{"compound": "Hf3Zn2", "space_group": "P4/mmm", "method": "HISS", "average DOS within approximately ±0.2 eV of the Fermi level [states/eV per atom]": 0.406}
{"compound": "tetragonal NiTi4Zn", "space_group": "P4/mmm", "system": "(110)-oriented surface, 6.3 Å film", "method": "r2SCAN meta-GGA", "average DOS within approximately ±0.2 eV of the Fermi level [states/eV per atom]": 0.769, "DOS spin polarization near E_F [%]": 24.96, "largest single-site spin moment (m_max) [μ_B]": 1.159}
{"compound": "monoclinic vanadyl trifluoride (VOF3)", "space_group": "P21/c", "method": "HSE06+D3(BJ)", "theoretical min. direct gap [eV]": 5.455}
{"compound": "YbAu2Si2", "space_group": "I4/mmm", "method": "HSE03", "remark": "doubtful", "average DOS within approximately ±0.2 eV of the Fermi level [states/eV per atom]": 0.235}
{"compound": "TaIrSi", "space_group": "Pnma", "method": "HISS", "average DOS within approximately ±0.4 eV of the Fermi level [states/eV per atom]": 0.150}
{"compound": "hexagonal Co3IrNb2", "space_group": "P63/mmc", "method": "r2SCAN meta-GGA", "average DOS within approximately ±0.4 eV of the Fermi level [states/eV per atom]": 1.242}
{"compound": "monoclinic Co12GaSi6Zr2", "space_group": "Pm", "system": "far pair", "method": "GFN1-xTB (tight binding)", "remark": "doubtful: it includes the strain energy of another functional's geometry", "E_int of the pair (< 0 for attraction) [eV]": 0.661}
{"compound": "orthorhombic NbRb3Se3Te", "space_group": "Cmc21", "method": "HSE06 hybrid DFT", "theoretical band-gap energy [eV]": 2.4}